Computed values

According to rev-vdW-DF2//r2SCAN+rVV10, initially bare amorphous HfO2, after adsorbing 10.0 HCl per nm² (1.20 nm² cell) (remark: a rebuilt layer, which a real surface needn't reach; one patch of a glass that a learned potential made) has a modification-induced vacuum level shift, measured against the potential deep inside the slab of 0.80 eV.
At the r2SCAN+rVV10 level, Si(100)-(2×1), with one H on each dimer atom, after replacing 1.7 H per nm² by F (1.18 nm² cell) (remark: this method missed its lab check on level shifts) shows a modification-induced vacuum level shift, measured against the potential deep inside the slab of 0.39 eV.
At the rev-vdW-DF2//r2SCAN+rVV10 level, β-Si₃N₄(0001) with surface densities of 6.0 nm⁻² NH₂ and 6.0 nm⁻² NH, following replacement of 4.0 nm⁻² NH₂ with F (1.50 nm² surface cell) shows a modification-induced vacuum level shift, measured against the potential deep inside the slab of 1.19 eV.